First-principles data

Crystal, Symmetry, System, Functional, Remark, Result
zirconium boride, #191, gallium hopping between interstitial positions, PBEsol on r2SCAN geometries, not checked against measurements; may not be converged with the cell's size; a lower path may be missing, dissolution energy of Ga at the rate-limiting saddle point (reference: bulk gallium) 12.31 eV
zirconium disilicide, #63, bismuth dopant on a zirconium site, r²SCAN, -, Bader charge on Bi 0.41 e; local magnetic moment on Bi 0 Bohr magnetons; Ω_rel 17.2 Å³; d_min(Bi-Si) 2.75 Å
pristine Ru(0001) slab, -, "gain peak (mostly the symmetric C-H stretch of CH3 bonded to N) in the infrared difference spectrum (after less before, reacting groups only, field normal to the surface, 20 cm-1 line width) of the step Ti(NMe2)4 → Ti(NMe2)3* + NMe2*, in-plane cell area of 1.0 nm²", r2SCAN+rVV10, such values missed their lab check in r2SCAN+rVV10; the product may have lower forms, harm. freq. 2916 cm-1
cuprite dicopper oxide, -, "zinc–hydrogen complex (Zn_Cu–H_i), charge 0, C1 but nearly Cs symmetry, local vibrational mode: the highest of 3, mainly a stretch of Zn-H", RPBE at r2SCAN's lattice, the structure may be metastable in r2SCAN, harm. freq. 1548 cm-1
reaction Ni(CH2CHCH2)* → Ni* + CH2CHCH2* on Al-terminated NiAl(100), -, -, harmonic transition-state theory on rev-vdW-DF2, this method missed its lab check on barriers, "log10 k_fwd (s⁻¹) at 200 °C 4.7; log10 k_fwd (s⁻¹) at 300 °C 6.1; log10 k_fwd (s⁻¹) at 400 °C 7.1; 300 °C reverse rate constant per site at unit coverages, log10(k/s⁻¹) 5.6"
amorphous In-Ga-Zn-O (In:Ga:Zn = 2:1:1), -, "O atom (bonded to 1 In and 2 Ga; 2.84 Å from the defect) at interstitial H (charge -1; as H on metal; nearest metals In at 1.8 Å, Ga at 1.9 Å, Ga at 2.7 Å, Ga at 3.2 Å and In at 3.2 Å)", LAK on r2SCAN geometries, such values missed their lab check; a learned potential made the glass; the structure isn't a minimum in HSE06; usually not the lowest form at this charge; includes a lasting rearrangement of the glass, ¹⁷O NMR quadrupolar coupling parameter C_Q 5.43 MHz
indium(III) arsenide, #216, "cleavage along the (100) plane, cleaved between atomic layers 1.53 Å apart, one surface In-terminated and the other As-terminated", r²SCAN, on a k-mesh that may miss the band edges, calculated bandgap at a rigid opening displacement of 1.4 Å 0.00 eV; calculated bandgap at a rigid opening displacement of 1.9 Å 0.00 eV; calculated bandgap at a rigid opening displacement of 2.6 Å 0.00 eV; calculated bandgap at a rigid opening displacement of 3.6 Å 0.00 eV
bare CuO(111) surface, -, "reaction CuCl2* + PMe3(g) → CuCl2(PMe3)* at a top Cu atom (originally bonded to 3 O), surface area of 1.39 nm² per cell", HSE06-D3(BJ)//r2SCAN+rVV10, not checked against measurements; a state may be metastable; r2SCAN+rVV10 distorts this crystal's cell, reaction energy of ligand uptake -1.01 eV
"Mg-substituted BaZrO3 perovskite (1 Mg replacing Zr, 1 O vacancy, 8-f.u. cell)", -, "minimum-energy configuration among those examined, no residual stress, sp. gr. P4mm", r2SCAN+rVV10, not checked against measurements; its symmetry isn't settled, O contribution to the valence band maximum 0.98; oxygen character of the conduction-band-edge states 0.42; barium character of the conduction-band-edge states 0.27; zirconium character of the conduction-band-edge states 0.26; magnesium character of the conduction-band-edge states 0.05
amorphous In-Ga oxide (In:Ga = 1:2), -, "O atom (neighbours Ga at 1.84 Å (which has 3 O), Ga at 1.93 Å (5 O), In at 2.10 Å (6 O); 4.67 Å from the defect) at an O vacancy holding one H (charge 0; as H on metal; the missing O was bonded to 1 In and 2 Ga; nearest metals Ga at 1.8 Å, In at 2.2 Å, Ga at 2.3 Å, Ga at 3.3 Å and Ga at 3.7 Å)", HSE06 on r2SCAN geometries, a learned potential made the glass; this form is never the stable one in HSE06, s contribution to the local spin moment in the PAW sphere 0.006 electrons; p contribution to the atom's net spin in its projector augmented-wave (PAW) sphere 0.069 electrons
amorphous indium gallium oxide with an atomic In:Ga ratio of 2:1, -, "O atom (neighbours Ga at 2.11 Å (which has 6 O), In at 2.12 Å (5 O), In at 2.18 Å (5 O), In at 2.31 Å (4 O); 3.44 Å from the defect) at an O vacancy holding one H (charge -1; as H on metal; the missing O was bonded to 2 In and 1 Ga; nearest metals In at 1.6 Å, Ga at 1.8 Å, In at 2.2 Å, In at 3.5 Å and In at 3.5 Å)", LAK on r2SCAN geometries, "such values missed their lab check; a learned potential made the glass; it may ionize in a larger cell; metals trap two of the electrons, and in HSE06 such forms are almost never as stable as charge +1", ¹⁷O NMR quadrupolar coupling parameter C_Q -2.18 MHz; EFG asymmetry parameter η 0.84
Ni cluster with 4 atoms on Pt(111), -, minimum-energy surface-parallel geometry, r2SCAN+rVV10, -, "shortest Ni-Ni internuclear distance in the cluster 2.37 Å; shortest adsorbate–Pt(surface) distance 2.44 Å; Bader charge transfer from the cluster to the support (positive when the cluster loses electrons) 1.27 e; ms of the cluster (Hirshfeld, net) 4.5 Bohr magnetons; adhesion energy relative to the free cluster frozen in its supported geometry (positive = bound) 10.61 eV"